Calculations on Y2Cr4Ga3N3 (C2/c) with r2SCAN yield an electron effective mass m_n* (density of states) of 1.3 m_0, an effective conduction band density of states (300 K) of 3.7e+19 cm⁻³, a splitting between the lowest CB and the next like-spin CB of 0.05 eV, a valence-band hole effective mass of 1.7 m_0, a valence band DOS mass of 3.4 m_0 and a VB effective density of states at 300 K of 1.6e+20 cm⁻³.

With r2SCAN+rVV10, we obtain for Bi2Au3KRb2 (#166) an electron effective mass m_n* (density of states) of 0.47 m_0, an effective conduction band density of states (300 K) of 8.1e+18 cm⁻³, a CB1–CB2 separation of 0.79 eV, a valence-band hole effective mass of 0.52 m_0, a valence band DOS mass of 3.0 m_0 and a VB effective density of states at 300 K of 1.3e+20 cm⁻³.